Simulation summary

We ran transition-state theory on r2SCAN+rVV10 on the etch step (*O)2Si(OH)2 + H2O(g) → (*O)Si(OH)3 + *OH (H2O breaking the Si-O back bond; once the site has reacted with 1 H2O) on α-cristobalite SiO2(101) surface with 4.9 NH2 groups per nm² (simulation box with 1.63 nm² in-plane area) (remark: this method missed its lab check on barriers; the surface is metastable, as it has a lower form) and found that its log₁₀ of the barrier-crossing rate (s⁻¹ per free site) from the gas phase at 25 °C and 1 Torr is -14.8, its log₁₀ of the barrier-crossing rate (s⁻¹ per free site) from the gas phase at 250 °C and 1 Torr is -7.9, its log₁₀ of the barrier-crossing rate (s⁻¹ per free site) from the gas phase at 600 °C and 1 Torr is -4.1, its log10 of the rate constant in s⁻¹ for reaction from the adsorbed state at 25 °C is -12.3, its log10 of the rate constant in s⁻¹ for reaction from the adsorbed state at 250 °C is -1.9 and its log10 of the rate constant in s⁻¹ for reaction from the adsorbed state at 600 °C is 3.7.
We ran transition-state theory on r2SCAN+rVV10 on the reaction Ge2H6(g) + H* → GeH3* + GeH4(g) (exchange with a surface group; the molecule's Ge atom gives one of its own H atoms to the leaving group, and takes the surface's) at a surface Ge atom on Ge(111)-H surface (slab model with a 1.25 nm² lateral cell) (remark: not checked against measurements) and found that its log10 r (r in s⁻¹ per free site), from the gas phase at 1 Torr and 300 °C is -8.4, its log10 r (r in s⁻¹ per free site), from the gas phase at 1 Torr and 400 °C is -6.7, its log10 r (r in s⁻¹ per free site), from the gas phase at 1 Torr and 500 °C is -5.4, its log10 of the rate constant in s⁻¹ from the adsorbed state at 300 °C is 0.5 and its log10 of the rate constant in s⁻¹ from the adsorbed state at 400 °C is 2.4.
We ran transition-state theory on rev-vdW-DF2//r2SCAN+rVV10 on the ligand transfer O* + SF4 → O-SF3* + F*, which hands F to a top Ni atom (originally bonded to 5 O) on pristine NiO(100) surface (periodic surface cell, 1.38 nm² in area) (remark: not checked against measurements; a lower path may exist) and found that its log10 r (r in s⁻¹ per free site) from the gas phase at 1 Torr, 150 °C is 4.7, its log10 r (r in s⁻¹ per free site) from the gas phase at 1 Torr, 250 °C is 3.9, its log10 r (r in s⁻¹ per free site) from the gas phase at 1 Torr, 350 °C is 3.4, its log10 of the rate constant (s⁻¹) from the adsorbed state at 150 °C is 7.8, its log10 of the rate constant (s⁻¹) from the adsorbed state at 250 °C is 8.8 and its log10 of the rate constant (s⁻¹) from the adsorbed state at 350 °C is 9.4.
We ran transition-state theory on r2SCAN+rVV10 on the etch step (*Si)2(*SiCl)SiCl + HCl(g) → (*Si)2SiCl2 + *SiHCl (HCl breaking the Si-Si dimer bond; doped with As; As in place of a subsurface Si, two bonds from the site) on Si(100)-(2×1):Cl with one Cl per dimer atom (simulation box with 1.18 nm² in-plane area) (remark: this method missed its lab check on barriers; a lower path may exist; a state is metallic, and so sensitive to the k-mesh; for very heavy doping, and the dopant's effect is uncertain by about 0.1 eV) and found that its log₁₀ of the barrier-crossing rate (s⁻¹ per free site) from the gas phase at 25 °C and 1 Torr is -22.9, its log₁₀ of the barrier-crossing rate (s⁻¹ per free site) from the gas phase at 250 °C and 1 Torr is -11.9, its log₁₀ of the barrier-crossing rate (s⁻¹ per free site) from the gas phase at 600 °C and 1 Torr is -5.9, its log10 of the rate constant in s⁻¹ for reaction from the adsorbed state at 25 °C is -17.0 and its log10 of the rate constant in s⁻¹ for reaction from the adsorbed state at 250 °C is -5.2.
We ran transition-state theory on RPBE//r2SCAN+rVV10 on the etch step CH2F2(g) → CH2F (on 1 S) + F (on 1 Zn) (CH2F2 breaking its C-F bond) on bare zinc-blende ZnS(110) (1.22 nm² cell) (remark: not checked against measurements) and found that its log10 r (r in s⁻¹ per free site) from the gas phase at 1 Torr, 25 °C is -25.3, its log10 r (r in s⁻¹ per free site) from the gas phase at 1 Torr, 250 °C is -13.7 and its log10 r (r in s⁻¹ per free site) from the gas phase at 1 Torr, 600 °C is -7.3.
When the etch step (*N)2(*NH)SiF + COF2(g) → (*N)2SiF2 + *NH(COF) (COF2 breaking the Si-N back bond (to *NH)) on F/NH-terminated β-Si3N4(0001) (6.0 F/nm², 6.0 NH/nm²) (simulation box with 1.50 nm² in-plane area) is calculated with transition-state theory on rev-vdW-DF2//r2SCAN+rVV10 (remark: r2SCAN+rVV10 missed its lab check on barriers), the log₁₀ of the barrier-crossing rate (s⁻¹ per free site) from the gas phase at 25 °C and 1 Torr is -38.2, the log₁₀ of the barrier-crossing rate (s⁻¹ per free site) from the gas phase at 250 °C and 1 Torr is -21.9, the log₁₀ of the barrier-crossing rate (s⁻¹ per free site) from the gas phase at 600 °C and 1 Torr is -13.1, the log10 of the rate constant in s⁻¹ for reaction from the adsorbed state at 25 °C is -31.6, the log10 of the rate constant in s⁻¹ for reaction from the adsorbed state at 250 °C is -13.7 and the log10 of the rate constant in s⁻¹ for reaction from the adsorbed state at 600 °C is -4.2.
When the ligand transfer O* + COCl2 → O-COCl* + Cl*, which hands Cl to a top Zr atom (originally bonded to 6 O) on unmodified (-111) face of monoclinic-phase ZrO2 (periodic surface cell, 1.33 nm² in area) is calculated with transition-state theory on rev-vdW-DF2//r2SCAN+rVV10 (remark: not checked against measurements; a lower path may exist), the log10 r (r in s⁻¹ per free site) from the gas phase at 1 Torr, 350 °C is 4.4, the log10 of the rate constant (s⁻¹) from the adsorbed state at 150 °C is 10.3, the log10 of the rate constant (s⁻¹) from the adsorbed state at 250 °C is 10.7 and the log10 of the rate constant (s⁻¹) from the adsorbed state at 350 °C is 10.9.
We ran transition-state theory on r2SCAN+rVV10 on the etch step CH3Cl(g) → CH3 (on 1 O) + Cl (on 1 Al), with the surface's O-Al and O-Al formed, and O-Al parted (CH3Cl breaking its C-Cl bond) on bare amorphous Al2O3 (1.11 nm² cell) (remark: not checked against measurements; one patch of a glass that a learned potential made) and found that its log₁₀ of the barrier-crossing rate (s⁻¹ per free site) from the gas phase at 250 °C and 1 Torr is 0.5, its log₁₀ of the barrier-crossing rate (s⁻¹ per free site) from the gas phase at 600 °C and 1 Torr is 1.3, its log10 of the rate constant in s⁻¹ for reaction from the adsorbed state at 25 °C is -3.3, its log10 of the rate constant in s⁻¹ for reaction from the adsorbed state at 250 °C is 3.5 and its log10 of the rate constant in s⁻¹ for reaction from the adsorbed state at 600 °C is 7.1.